Simulation summary

tetragonal IrCu8 [#139] (+0.75% uniaxial strain along [110]) was studied in DFT-PBEsol, where its atomic volume equals 11.7 Å³/atom.
antifluorite dimagnesium carbide (-1.5% biaxial strain in the (001) plane) was studied in DD-r²SCANH, where its calculated E_g^dir equals 2.820 eV.
Within SevenNet-l3i5 (machine-learned potential), AuGaS2 [I-42m] is found to have an elastic stiffness coefficient c44 of 1.30 GPa, a highest phonon frequency at q = 0 for the cell used in the calculation of 367.1 cm-1 and a polycrystalline Poisson's ratio ν (Hill average) of 0.352.
trigonal CsRbLiAlH6 [#156] was studied in DD-r²SCANH, where its calculated E_g^dir equals 5.210 eV.
Within PET-MAD-S 1.6+D3(BJ) (machine-learned potential), cubic NaRa2O6Br [#225] (-1.5% biaxial strain in the (001) plane) is found to have an atomic volume of 13.7 Å³/atom.
Within PET-OMat-S (machine-learned potential), orthorhombic ordered AlP0.5As0.5 [#26] (+1.5% uniaxial strain along [100]) is found to have a ΔE vs. the undeformed cell of 1.729 meV atom⁻¹ and an applied uniaxial stress (σ > 0 for tension) of 1.661 GPa.
Within DD-RSH-CAM, orthorhombic Be2PN3 [#36] (at 10 GPa) is found to have a calculated band-gap energy of 7.46 eV.
Within DFT-r2SCAN, In3AlN3As [Cm] is found to have a frequency of the lowest Γ-point optical mode (negative values denote imaginary frequencies) of 93.39 cm-1.